Crystal  Space group  Case  Theory  Remark  Result
LaYO3  P-6m2, no. 187  -  DFT (r2SCAN)  -  theoretical electronic band gap 2.24 eV
Ba2N2Cl  C2/c  -  PET-OMat-S (machine-learned potential)  -  shear modulus (VRH average) 19.79 GPa; Young's modulus E in the Hill approximation 49.65 GPa; ν_VRH 0.255; aggregate compressional wave velocity VP 3.627 km s⁻¹; polycrystalline transverse sound velocity 2.081 km s⁻¹; Debye temperature (elastic) 236.7 K
K3NaZn2Se4  Cm, no. 8  -  DFT (r2SCAN)  without LO-TO splitting  highest optical phonon frequency at Γ 227 cm⁻¹
BaMg2AgAu  I4mm, no. 107  -  DFT-PBEsol  -  bulk resistivity at room temperature 14.4 μΩ·cm
Be2STe  I-42d, no. 122  -  DFT-PBEsol  doubtful  electron effective mass 0.34 mₑ
Ac2SH4  R-3m, no. 166  -  DFT (LDA)  -  hole effective mass (harmonic mean over directions) 0.353 mₑ; shear modulus (VRH average) 40.98 GPa; Young's modulus E in the Hill approximation 103.8 GPa; elastic constant C11 151.6 GPa; elastic constant C12 49.30 GPa
ZnO2  Pa-3, no. 205  +3% (001) biaxial strain  AM05  -  lowest optical phonon frequency at Γ (imaginary shown as negative) 108.0 cm⁻¹
BaCu2GeS4  P3121, no. 152  +1.6% (0001) biaxial strain  DFT-PBEsol  doubtful  static εr 12.0
TiPdGe  P-62m  -1% uniaxial strain along [11-20]  PET-OMat-S (machine-learned potential)  -  strain energy 0.650 meV/atom; tension-positive uniaxial stress -1.250 GPa
Pb3SnTe4  P4/mmm  -  DFT-PBEsol  -  formation enthalpy -0.35 eV per atom
NbVAu2  P4/mmm, no. 123  +1.5% (110) biaxial strain  optB88-vdW  without LO-TO splitting  highest optical phonon frequency at Γ 191 cm⁻¹
AcBr2I  Cmcm, no. 63  -  hybrid DFT (HSE06)  -  theoretical electronic band gap 3.85 eV